Computed values

Q: What does PET-OMat-S (machine-learned potential) give for the (10-10) surface of hcp Ni in P63/mmc (12.7 Å film)?
A: The γ_surf is 2.1 J/m^2.
In the lab, Ni (fcc, Fm-3m) shows a mean surface energy of 2.27 J/m² (best value, extrapolated to 0 K).

Task: estimate the DFT (PBEsol) result for the (100) surface of PtPdSi2 in Pmn21 (7.1 Å film) (remark: doubtful: it includes the strain energy of another functional's geometry).
Answer: γ_surf 1.6 J/m^2

Q: What does r2SCAN meta-GGA give for the (100) surface of TiNbGeSi3 in C2 (6.3 Å film) (remark: doubtful: it includes the strain energy of another functional's geometry)?
A: The γ_surf is 1.9 J/m^2.

Q: What does DFT (PBEsol) give for the (11-20) surface of Mg4TeSe3 in R3m (8.7 Å film) (remark: doubtful: it includes the strain energy of another functional's geometry)?
A: The γ_surf is 0.5 J/m^2.

Task: estimate the DFT (PBEsol) result for the (11-20) surface of LaY3O6 in P3m1 (7.4 Å film).
Answer: γ_surf 1.3 J/m^2

Task: estimate the DFT (PBEsol) result for NbRu2Ta(100) in P2/m, monoclinic (slab thickness = 4.5 Å).
Answer: γ_surf 2.4 J/m^2

Q: What does r2SCAN meta-GGA give for AlGaSb2(11-20) in R3m, rhombohedral (slab thickness = 6.6 Å) (remark: doubtful: it includes the strain energy of another functional's geometry)?
A: The γ_surf is 0.6 J/m^2.

Q: What does CHGNet 0.3.0 (machine-learned potential) give for N2TiZr(11-20) in R-3m, rhombohedral (slab thickness = 9.3 Å)?
A: The γ_surf is 1.2 J/m^2.

Task: estimate the DFT (PBE) result for C3HfNbTa(110) in I4mm, tetragonal (slab thickness = 4.5 Å).
Answer: γ_surf 1.7 J/m^2

Q: What does PET-OMat-S (machine-learned potential) give for the (001) surface of HfNi4As2 in P42/mnm (5.6 Å film)?
A: The γ_surf is 1.6 J/m^2.

Q: What does DFT (PBEsol) give for AsSbSnZn(11-20) in R3m, rhombohedral (slab thickness = 10.6 Å)?
A: The γ_surf is 0.5 J/m^2.

Task: estimate the PW91 result for the (111) surface of Co in Fm-3m (4.0 Å film) (remark: doubtful: it includes the strain energy of another functional's geometry).
Answer: γ_surf 2.0 J/m^2
In experiments on Co (Fm-3m), the mean surface energy is 2.282 J/m² (high temperature, near melting point).

Q: What does DFT (PBE) give for Co2GeLaSi(100) in I4mm, tetragonal (slab thickness = 4.0 Å)?
A: The γ_surf is 1.5 J/m^2.

Task: estimate the r2SCAN meta-GGA result for Al4GeO8(001) in C2/m, monoclinic (slab thickness = 7.6 Å) (remark: doubtful: it includes the strain energy of another functional's geometry).
Answer: γ_surf 1.6 J/m^2

Task: estimate the DFT (PBE) result for Si4TaW(010) in Cmmm, orthorhombic (slab thickness = 15.9 Å).
Answer: γ_surf 2.2 J/m^2

Task: estimate the DFT-LDA result for Hf3O8Zr(010) in Cmmm, orthorhombic (slab thickness = 10.4 Å) (remark: doubtful: it includes the strain energy of another functional's geometry).
Answer: γ_surf 1.4 J/m^2

Task: estimate the DFT (PBE) result for CdO2Zn(010) in Pmc2_1, orthorhombic (slab thickness = 18.2 Å).
Answer: γ_surf 0.7 J/m^2

Q: What does SevenNet-l3i5 (machine-learned potential) give for AlNiRuTi(110) in P4mm, tetragonal (slab thickness = 4.3 Å)?
A: The γ_surf is 1.6 J/m^2.

Task: estimate the PET-OMat-S+D3(BJ) (machine-learned potential) result for AsGa3Sb2(100) in I-4m2, tetragonal (slab thickness = 6.3 Å).
Answer: γ_surf 0.7 J/m^2

Task: estimate the DFT-LDA result for the (10-10) surface of HfCoGa in P-62m (11.9 Å film) (remark: doubtful: it includes the strain energy of another functional's geometry).
Answer: γ_surf 2.7 J/m^2

Task: estimate the DFT (PBE) result for AlGaN2(100) in P-4m2, tetragonal (slab thickness = 11.0 Å) (remark: doubtful: it includes the strain energy of another functional's geometry).
Answer: γ_surf 2.0 J/m^2

Q: What does MACE-MPA-0 (machine-learned potential) give for ferrous selenide(11-20) in P6_3/mmc, hexagonal (slab thickness = 7.4 Å)?
A: The γ_surf is 0.2 J/m^2.

Q: What does r2SCAN+D3(BJ) give for the (100) surface of Sr2Pb3 in P4/mbm (12.6 Å film) (remark: doubtful: it includes the strain energy of another functional's geometry)?
A: The γ_surf is 0.7 J/m^2.

Task: estimate the DFT (PBE) result for lanthanum lutetium oxide(001) in Pnma, orthorhombic (slab thickness = 5.8 Å).
Answer: γ_surf 1.1 J/m^2